First-principles data

GeSi$_{3}$ (P2/m), (100) plane strained biaxially by -2.4%
functional: r2SCAN
calculated E$_{gap}$: 0.32 eV

BaNaAgSnSe$_{4}$ (C2), under 4 GPa
functional: revPBE+D3(BJ)
calculated E$_{gap}$: 0.80 eV

CdHgSe2 (P-4m2), at 3 GPa
functional: B3LYP
calculated E$_{gap}$: 1.12 eV

pyrochlore Cd$_{2}$Ta$_{2}$O$_{7}$
functional: SCAN
calculated E$_{gap}$: 2.54 eV
observed: band gap 3.35 eV